Simulation summary

chlorine substituting for copper at the coincidence interface between Al-terminated θ-CuAl2(001) and N-terminated WC-type TaN(0001), area per solute 1.08 nm², supercell with 3:15 surface cells, rotation angle 15°, in-plane strains in TaN of 0.1% and -3.7%; DFT (PBEsol) (remark: not checked against measurements; an idealized interface, with no sites tried inside the TaN; the solute relaxes over 1 Å off that site); segregation energy from its most stable form, off the lattice sites beside an empty Cu site, in bulk CuAl2 (negative if bound) (most stable site) -2.64 eV